DFT results

C on Al's site next to Zn on Al's site in α-Al2O3 in R-3c (charge -1, spin 1/2, about C1 symmetry, nucleus: Zn with 6 O at 1.92 to 2.20 Å, part of the defect, 2.84 Å from the atom with the most spin) was studied in HSE06 (remark: the isotropic part lacks core polarization), where its principal component of A(⁶⁷Zn) with the smallest absolute value equals 1.04 MHz, its intermediate-magnitude principal value of the ⁶⁷Zn hyperfine tensor equals 1.20 MHz and its ⁶⁷Zn A-tensor principal value (largest by magnitude) equals 2.00 MHz.
the first transition state in the aqueous cleavage of the Si-H bond of SiH2(GeH3)-H (a cluster model of SiGe) by water (helped by NH3) (3 further explicit waters, etchant at 1 mol/L, associative path; at this point: Si-O forms and H transfer) was studied in B3LYP-D4/C-PCM, where its interatomic distance r(Si-H) for the bond to the departing group equals 1.486 Å, its magnitude of the imaginary frequency ν‡ equals 138 cm^-1, its interatomic distance r(Si-O) for the developing bond equals 2.297 Å and its angle between the incoming and leaving groups at the reaction center equals 81 deg.